First-principles data

orthorhombic Ag3NaO2(0 1 0) surface (space group #72), terminated by a half-occupied layer of Ag over O by r²SCAN => mean in-plane tensile surface stress 0.4 N/m